Compound & Case & Theory & Remark & Initial-state part of the Mo 3d shift (relative to the mean line inside the monolayer MoS2 without the defect) [eV] & Final-state (screening) part of the Mo 3d shift (relative to the mean line inside the monolayer MoS2 without the defect) [eV] \\
\hline
amorphous HfO₂/monolayer MoS₂ stack & Mo atom (bonded to 5 S at 2.37 to 2.40 Å; 2.3 Å from the defect's centre; 3.0 Å into the monolayer MoS2 from the other interface) at an S vacancy (charge -2; spin moment 2 μB; 1.5 Å into the monolayer MoS2 from the interface) in a stack & PBEsol ΔSCF on HSE06+D3(BJ) geometries & atoms' shifts narrowly missed their lab check; one small model of the interface & -1.26 & -0.04 \\